Calculated properties

Ru on Hf's site in amorphous Hf41Si11N48, mean over sites; RPBE on r2SCAN geometries (remark: not checked against measurements; a learned potential made the glass; the electronic state varies in some hops; some hops differ from the host atom's; some hops don't start from their lowest state; sites were chosen for an easy hop of the host's atom); activation energy of the vacancy hop relative to Hf's own (barrier difference less binding): -0.06 eV
amorphous Hf41Si11N48 with one Hf atom replaced by Al, mean value over the sites sampled; PBEsol on r2SCAN geometries (remark: not checked against measurements; a learned potential made the glass; some hops differ from the host atom's; some hops end in hardly any well; sites were chosen for an easy hop of the host's atom); activation energy of the vacancy hop relative to Hf's own (barrier difference less binding): -1.10 eV